Calculated properties

According to DFT-LDA, the (11-20) surface of Al2CS (P3m1) (5.2 Å film) has a valence band maximum below the vacuum level of 4.78 eV.
At the DFT (PBE) level, TiWMoReS8 (Pmm2) (remark: doubtful: it includes the strain energy of another functional's geometry) shows a mixing enthalpy with respect to Pmm2 W$_{2}$MoReS$_{8}$ and Pmm2 Ti$_{2}$MoReS$_{8}$ of -62.26 meV atom⁻¹.
At the r2SCAN meta-GGA level, Li replacing Mg (3-fold site) in Mg$_{2}$AsI (P3m1, trigonal) (under -0.75% of biaxial strain in the (0001) plane (on the ordered crystal's own axes), 1 in 18) shows a calculated max. energy gap near E$_{F}$ of 1.270 eV and a calculated E$_{gap}$ (HOMO-LUMO) of 0.000 eV.
According to PET-MAD-S 1.6 (machine-learned potential), a neutral Ba vacancy in BaAl4 (I4/mmm) (under +1.5% of biaxial strain in the (001) plane, 25-atom cell, Al-rich) has a ΔE$_{f}$ of 1.78 eV.